Formula & Case & Method & Remark & Result \\
\hline
beta-Si3N4 & substitutional C impurity at the N site, at the N site with 3 Si neighbors (average distance 1.73 Å), spin moment 0 μB in the +1 charge state and 1 μB in the 0 charge state & DFT-r2SCAN & - & ΔQ (+1/0) 3.31 amu^½ Å; max. atomic displacement, +1/0 0.60 angstrom \\
splitting of chemisorbed SiHI2 into adsorbed SiHI and an iodine adatom on Si-terminated TaSi2(10-12) & - & rev-vdW-DF2 & not checked against measurements; the surface itself rearranges & reaction energy E_rxn, non-interacting separate adsorbates -0.81 eV \\